## O vacancy in the near-interface region of SiO2 on polar-face 4H-SiC, 5.2 Å into the amorphous SiO2 from interface 1, the Si face, (0001), of 4H-SiC against SiO2, total charge 0, reaction: Si-Si + HF → Si-F + H-Si
hybrid DFT (HSE06) results
remark: one path at one site in one model; not checked against measurements
E_a,fwd: 1.54 eV
barrier height for the reverse reaction: 3.83 eV
energy of the final state relative to the initial state: -2.28 eV